{"formula": "Au₃Sr", "sg": "R3̄m", "case": "(112̄0) surface plane, t_film = 7.0 Å", "xc": "DFT-HSE06", "density of states within about 0.2 eV of the Fermi level [states/eV per atom]": 0.232}
{"formula": "RhNb₃", "sg": "Fm3̄m", "case": "(110) surface plane, t_film = 6.8 Å", "xc": "HISS+SOC", "density of states within about 0.2 eV of the Fermi level [states/eV per atom]": 0.796}
{"formula": "Mn₈N", "sg": "Fm3̄m", "case": "(111) surface plane, t_film = 12.4 Å", "xc": "DFT-PBEsol", "remark": "doubtful", "density of states within about 0.2 eV of the Fermi level [states/eV per atom]": 0.877, "spin polarisation near the Fermi level [%]": -27.76, "largest spin moment on one atom [μB]": 2.776}
{"formula": "RhSc₂GeSi", "sg": "C2/m", "case": "(010) surface plane, t_film = 8.0 Å", "xc": "r2SCAN+SOC", "density of states within about 0.2 eV of the Fermi level [states/eV per atom]": 0.787}
{"formula": "BaAgBi", "sg": "P-6m2", "xc": "vdW-DF2", "density of states within about 0.2 eV of the Fermi level [states/eV per atom]": 0.118}
{"formula": "InAu₄Si", "sg": "P1̄", "case": "(100) surface plane, t_film = 4.5 Å", "xc": "DFT (LDA)", "remark": "doubtful", "density of states within about 0.2 eV of the Fermi level [states/eV per atom]": 0.366}
{"formula": "Al₃Pt₂", "case": "(112̄0) surface slab, slab thickness of about 8 Å", "xc": "HLE17", "density of states within about 0.2 eV of the Fermi level [states/eV per atom]": 0.282}
{"formula": "MgCaSb", "sg": "I4/mmm", "case": "(100) surface plane, t_film = 8.8 Å", "xc": "DFT-PBEsol", "density of states within about 0.2 eV of the Fermi level [states/eV per atom]": 0.410}
{"formula": "TaNbNi", "sg": "Fmmm", "case": "(110) surface, 4.2 Å film", "xc": "HSE12s", "density of states within about 0.2 eV of the Fermi level [states/eV per atom]": 0.958}
{"formula": "ZnPt₂SrGe", "sg": "I4̄m2", "case": "(100) surface plane, t_film = 4.3 Å", "xc": "DFT-HSE06", "density of states within about 0.2 eV of the Fermi level [states/eV per atom]": 0.351}
{"formula": "Pt2Ni3", "sg": "I4/mmm", "case": "(101) surface, 10.6 Å film", "xc": "DFT-r2SCAN", "density of states within about 0.2 eV of the Fermi level [states/eV per atom]": 0.946, "spin polarisation near the Fermi level [%]": -58.21, "largest spin moment on one atom [μB]": 1.043}
{"formula": "Cu₅NiPt₄", "case": "(100) surface slab, ca. 13 Å thick, in the ordered crystal's own setting, outermost Cu sites occupied by Co", "xc": "DFT-HSE06", "density of states within about 0.2 eV of the Fermi level [states/eV per atom]": 0.255, "spin polarisation near the Fermi level [%]": -17.46, "largest spin moment on one atom [μB]": 2.537}